Simulation summary

Q: What does DFT-r2SCAN give for interstitial H near the interface of amorphous Al2O3 on bixbyite In2O3(001) (7.3 Å into the bixbyite In2O3 from interface 1, bonded to 1 O at charge +1, bonded to 2 In at charge -1, Fermi level at the VBM of bixbyite In2O3, against H2 molecules) (remark: one site in one model; its depth differs with its charge; not checked against measurements)?
A: The ΔH_f (q = +1) is -1.98 eV.